First-principles data

K2BaSrSb2 in P-4m2, No. 115 by DFT-PBEsol -> mean electron effective mass 0.21 m_e
Cr6N in P-31m, No. 162 by DFT-r2SCAN -> volume 11 Å³/atom
TaV3Sn4 in Amm2, No. 38 by DFT-r2SCAN -> calculated band gap 0.0 eV
Cu3HgAl8 in Pm-3m, No. 221 by PET-OMat-S (machine-learned potential) -> transverse speed of sound in a polycrystal 2.764 km/s, elastic Debye temperature 357.1 K
Ga4AlAs2Sb3 in Cm, No. 8 by GAM -> volume 29 Å³/atom
ZrWS4 in P-6m2 by GFN1-xTB (tight binding) (remark: doubtful: it relaxed to a cell whose proportions differ from the given one's by over 8%) -> volume 19 Å³/atom
HgBiOSe in C2 by DFT-PBEsol -> volume 22 Å³/atom
HfTaNi4Si4 in Cmmm, No. 65 by DFT-PBEsol -> bulk modulus 203 GPa
CaLaPdAu in Amm2, No. 38 by DFT-r2SCAN -> density 7.862 g/cm³, mean distance to the nearest neighbour 3.009 Å, lattice constant a 4.505 Å, lattice constant b 4.014 Å, lattice constant c 11.27 Å, mean distance from the Au site to its 9 nearest neighbours 3.082 Å
ScAuGaAl4 in P4/mmm, No. 123 by PET-MAD-S 1.6 (machine-learned potential) -> elastic constant C44 26.45 GPa, Poisson's ratio (Hill average) 0.333, longitudinal speed of sound in a polycrystal 4.917 km/s, transverse speed of sound in a polycrystal 2.462 km/s, elastic Debye temperature 315.3 K
CdZn5S6 in Pmm2 by PET-OMAD-S (machine-learned potential) -> volume 20 Å³/atom
Ca2ThS4 in Cmmm, No. 65, -3% uniaxial strain along [001] by DFT-PBEsol -> lowest optical phonon at the zone centre (negative if imaginary) 60.20 cm⁻¹, mean electronic relative permittivity 5.126, long-wavelength refractive index (mean over directions) 2.264
Lu2Si2O7 in C2/m, -3% biaxial strain in the (100) plane by DFT-PBEsol -> static dielectric constant 9
Zr3SSe5 in P31m by DFT (LDA) (remark: doubtful: it includes the strain energy of another functional's geometry) -> formation energy -1.4 eV/atom
B3PAsSb in P3m1 by PET-MAD-S 1.6 (machine-learned potential) -> bulk modulus 134 GPa
Na3AgBr3I in Pm-3m, No. 221 by PBE0 -> shear modulus (Hill average) 10.94 GPa, Young's modulus (Hill average) 28.27 GPa, elastic constant C11 41.80 GPa, elastic constant C12 13.15 GPa, elastic constant C44 9.12 GPa, highest zone-centre vibration of the computed cell 191.7 cm⁻¹